Computed values

Compound & Space group & Case & Method & Remark & C_Q(⁶⁹Ga) [MHz] & Atomic spin population (Voronoi partitioning) [electrons] \\
\hline
wurtzite GaN & P63mc & Fe on Ga's site, charge -1, spin 2, about Cs symmetry, nucleus: Ga with 4 N at 1.92 to 1.96 Å, 3.15 Å from the atom with the most spin & PBEsol on HSE06 geometries & not a gapped ground state in this method & -9.58 & 0.009 \\